First-principles data

Task: estimate the HSE06 on r2SCAN geometries result for an O atom (bonded to 1 In, 1 Ga and 1 Zn; 2.48 Å from the defect) at an O vacancy holding one H (charge -1; as H on metal; the missing O was bonded to 1 In, 1 Ga and 2 Zn; nearest metals Zn at 1.6 Å, Zn at 1.9 Å, Ga at 2.2 Å, In at 2.6 Å and Ga at 3.0 Å) in amorphous InGaZnO4 (cooled at 3 K/ps) (remark: such values missed their lab check; a learned potential made the glass; metals trap two of the electrons, and in HSE06 such forms are almost never as stable as charge +1).
Answer: quadrupole coupling C_Q of ¹⁷O 4.81 MHz

Q: What does transition-state theory on ωB97M-V//r2SCAN+rVV10 give for (cyclopentadienyl)tris(dimethylamido)hafnium adsorbed on a full inhibitor layer of benzotriazole (bound by benzotriazole + OH* → C6H4N3* + H2O; 2.1 per nm²) on non-crystalline SiO<sub>2</sub> with 4.1 surface OH groups per square nanometer (simulation cell cross-section 1.45 nm²) (remark: not checked against measurements; one patch of a glass that a learned potential made; the slab has a lower form; with estimated vibrations)?
A: The Arrhenius activation energy of molecular desorption (250 °C) is 1.02 eV, the log10 of the rate constant of molecular desorption in s⁻¹ (150 °C) is 6.9, the log10 of the rate constant of molecular desorption in s⁻¹ (250 °C) is 9.3 and the log10 of the rate constant of molecular desorption in s⁻¹ (350 °C) is 10.8.